Simulation summary

| formula | symmetry | system | method | result |
|---|---|---|---|---|
| In3AlP3As | Aem2 | -0.5% uniaxial strain along [010] | SevenNet-0 (machine-learned potential) | strain energy Es 0.144 meV atom⁻¹; uniaxial stress (tension positive) -0.365 GPa |
| NdLaCo10 | Pmmm | -1% biaxial strain in the (100) plane | MACE-MPA-0 (machine-learned potential) | strain energy Es 1.503 meV atom⁻¹; average in-plane stress (σxx + σyy)/2 (tensile > 0) -1.702 GPa |